First-principles data

BaIn<sub>4</sub>Ge<sub>2</sub> (space group P4<sub>2</sub>/mnm, tetragonal), arsenic substituting for germanium, 1 in 8 by PET-OMAD-S (machine-learned potential) -> substitution energy -0.29 eV
NaCl-type MnN, fluorine substituting for nitrogen, 1 in 16 by PBEsol (remark: not the ground state) -> substitution energy -1.40 eV